DFT results

ilmenite-type LiTaO3, neutral lithium self-interstitial (Li_i), 40 atoms per supercell, pure elements as reference
functional: TPSS
remark: doubtful: it includes the strain energy of another functional's geometry
formation energy: -0.03 eV

AgCuIn4 (I422), (100) surface, 13.8 Å film
functional: DFT-PBE
density of states within about 0.2 eV of the Fermi level: 0.453 states/eV per atom

Cd6Te5Se (Cm, #8)
functional: PET-OMat-S (machine-learned potential)
formation energy: -0.48 eV per atom

Sc2ZnGeO6 (R3, #146)
functional: DFT-r2SCAN
shear modulus (Hill average): 70.69 GPa
Young's modulus (Hill average): 184.0 GPa
elastic constant C11: 306.6 GPa
elastic constant C12: 151.7 GPa